First-principles data

Q: What does vdW-DF-cx give for γ-cuprous iodide (No. 216)?
A: The magnetic moment is 0.00 μ_B/atom.

Q: What does r2SCAN meta-GGA give for rhombohedral ScRu2Au3Zn4 (No. 166)?
A: The magnetic moment is 0.00 μ_B/atom.

Task: estimate the DFT (PBE) result for trigonal ZrTaAsS (No. 156).
Answer: volume per atom 17.7 Å3/atom

Q: What does r2SCAN meta-GGA give for triclinic CsScHfO4 (No. 2)?
A: The heat of formation is -3.35 eV/atom.

Q: What does r2SCAN+U give for monoclinic Ba2CoSbO6 (No. 15)?
A: The maximum atomic magnetic moment μ_max is 2.97 μB, the saturation magnetic polarisation J_s is 0.00 T and the energy of the lowest non-ferromagnetic order relative to the ferromagnetic state is -57 meV per magnetic atom.

Q: What does HSE06 hybrid DFT give for tetragonal RbNaPdH2 (No. 129)?
A: The calculated band gap is 0.93 eV.

Task: estimate the DFT (PBE) result for orthorhombic K2LiGaP2 (No. 72).
Answer: heat of formation -0.56 eV/atom

Task: estimate the DFT (PBE) result for cubic dysprosium monosulfide (No. 225).
Answer: heat of formation -2.00 eV/atom

Task: estimate the HSE06+D3 result for tetradymite-type Bi2TeSe2.
Answer: magnetic moment 0.00 μ_B/atom

Q: What does r2SCAN meta-GGA give for orthorhombic CsRbO (No. 62)?
A: The heat of formation is -1.05 eV/atom.

Task: estimate the r2SCAN+U result for monoclinic Li5Ni2Fe2O10 (No. 5).
Answer: heat of formation -1.58 eV/atom

Task: estimate the r2SCAN+rVV10 result for orthorhombic LiMg2InS4 (No. 31).
Answer: calculated density 2.75 g/cc, decomposition energy (negative if stable) 27 meV/atom and cohesive energy of the solid 3.91 eV/atom

Task: estimate the DFT (PBE) result for TlAg5Se3 (Cmcm).
Answer: heat of formation -0.12 eV/atom

Task: estimate the r2SCAN meta-GGA result for tetragonal Ta3Co2Ni4Ga3 (No. 139).
Answer: volume per atom 13.0 Å3/atom

Task: estimate the r2SCAN+U result for pyrochlore Ho2V2O7.
Answer: volume per atom 11.2 Å3/atom

Q: What does HSEsol give for orthorhombic lead dichloride?
A: The heat of formation is -1.24 eV/atom.
In the lab, it shows a formation enthalpy of -359.1 kJ/mol (C23, 298 K).

Q: What does r2SCAN+rVV10 give for rhombohedral CsRbK4P2 (No. 166)?
A: The magnetic moment is 0.00 μ_B/atom.

Task: estimate the r2SCAN+rVV10 result for rock-salt NaBr (Fm-3m).
Answer: magnetic moment 0.00 μ_B/atom

Task: estimate the r2SCAN+U result for RbNaCoO3 (Cmcm).
Answer: volume per atom 14.1 Å3/atom

Q: What does r2SCAN+U give for monoclinic LiAgCrF6 (No. 15)?
A: The calculated density is 4.35 g/cc and the decomposition energy (negative if stable) is -7 meV/atom.

Task: estimate the r2SCAN meta-GGA result for MoCoB2 (Pnma).
Answer: maximum atomic magnetic moment μ_max 0.44 μB, saturation magnetic polarisation J_s 0.00 T, magnitude of the spin polarization at the Fermi level 0.0 % and energy of the lowest non-ferromagnetic order relative to the ferromagnetic state -3 meV per magnetic atom

Q: What does r2SCAN+rVV10 give for tetragonal BaSr2TiS5 (No. 140)?
A: The mass fraction released as S in the first step is 2.8 %.

Q: What does r2SCAN meta-GGA give for LuPaPt2 (Pmmn)?
A: The heat of formation is -1.22 eV/atom.

Task: estimate the r2SCAN+rVV10 result for orthorhombic AuTl2As (No. 63).
Answer: G-modulus 4 GPa and tensile modulus 11 GPa